Task: estimate the DFT-r2SCAN result for NiAg3 (I4/mmm).
Answer: resistivity times mean free path, ρλ (in the basal plane) 11.10 10⁻¹⁶ Ω m² and resistivity times mean free path, ρλ (along c) 9.886 10⁻¹⁶ Ω m²

Q: What does PET-OMAD-S (machine-learned potential) give for ScHf4Ti (Amm2)?
A: The volume is 21.0 Å³ per atom.

Task: estimate the DFT-r2SCAN result for Hf2OSe (R3m).
Answer: resistivity times mean free path, ρλ (in the basal plane) 13.75 10⁻¹⁶ Ω m² and resistivity times mean free path, ρλ (along c) 21.30 10⁻¹⁶ Ω m²

Task: estimate the DFT-r2SCAN result for Pd6AgAu3Sn2 (Cm).
Answer: lowest optical phonon at the zone centre (negative if imaginary) 46.36 cm⁻¹

Task: estimate the DFT-HSE06 result for TaRuNiAl (F-43m) (remark: without LO-TO splitting).
Answer: top optical phonon 295 cm⁻¹

Task: estimate the r2SCAN+D3(BJ) result for HfMo3S6Te2 (P3m1).
Answer: computed band gap 0.00 eV

Q: What does r2SCAN+D3(BJ) give for NbTe2Br2 (P-1) (+1.5% biaxial strain in the (001) plane)?
A: The lattice constant a is 6.899 Å, the lattice constant b is 7.139 Å, the lattice constant c is 7.732 Å, the density is 5.607 g/cm³, the mean distance to the nearest neighbour is 2.748 Å and the shortest distance from Br to its first shell of neighbours is 2.809 Å.

Task: estimate the HISS result for intermetallic TaTi3Mo4 (Pmmm) (remark: doubtful: it relaxed to a cell whose proportions differ from the given one's by over 8%).
Answer: density of states within about 0.2 eV of the Fermi level 0.925 states/eV per atom